## HfTa₅Ag₂ [P4̄m2, No. 115]
r2SCAN results
density ρ: 14.87 g cm⁻³
average nearest-neighbor distance: 2.694 angstrom
cell length a: 5.237 angstrom
lattice parameter c: 5.290 angstrom
average distance d_avg from Ta to the 14 nearest atoms: 3.053 angstrom
average distance d_avg from Hf to the 14 nearest atoms: 3.064 angstrom

## WMoS3Te [Cm], sheet, 2 layers
rev-vdW-DF2 results
remark: doubtful
ionisation energy: 6.06 eV

## CoPtNi3 [I4mm], (110) surface, 3.6 Å film
r2SCAN results
calculated bandgap energy: 0.00 eV

## Y₆Cu₆TeSe₂ [P6̄2m, No. 189]
r2SCAN results
electronic DOS in a window of about ±0.4 eV centered on the Fermi energy: 0.590 states/eV per atom
Y₂Cu₂Te–Y₂Cu₂Se mixing energy (P6̄m2 endmembers as reference): 5.860 meV atom⁻¹

## ZrTaW₁₄ [Cmmm, No. 65], point defect v_W (q = 0) (site 6 of 6), simulation box of 32 atoms
r2SCAN results
electronic DOS in a window of about ±0.4 eV centered on the Fermi energy: 0.482 states/eV per atom

## Au₅In₂ (001) [C2/c, No. 15], film thickness 3.8 Å
SevenNet-0 (machine-learned potential) results
surface energy per unit area: 0.47 J/m2

## Pt₂PdNi₆ [P4₂/mnm, No. 136]
PET-OMat-S (machine-learned potential) results
stiffness matrix element C44: 106.3 GPa
ν_VRH: 0.326
longitudinal wave velocity of the polycrystalline aggregate: 4.979 km/s
polycrystalline shear wave velocity: 2.529 km/s
Debye temperature from elastic constants: 363.9 K

## Sr3Ca3SnS8 [R-3m]
HSE06 results
calculated max. energy gap near EF: 2.175 eV
calculated energy gap between occupied and unoccupied states: 2.175 eV

## zircon-type hafnium silicate, point defect Mg_Si, 1-in-6 replacement
TASK results
net spin magnetic moment per cell: 2 μ_B
largest local magnetic moment (spin contribution): 0.222 μ_B

## FeCo₃ (112̄0) [R3̄m, No. 166], film thickness 7.4 Å
PBEsol results
largest local magnetic moment (spin contribution): 2.923 μ_B

## ordered YTe₀.₅Se₀.₅ (110) [P4mm, No. 99], film thickness 8.7 Å
vdW-DF3-opt1 results
work function: 3.05 eV

## Na₃CoO₂ (100) [P4₂/mnm, No. 136], film thickness 9.3 Å
HSE06 results
E_vac − E_CBM: 1.59 eV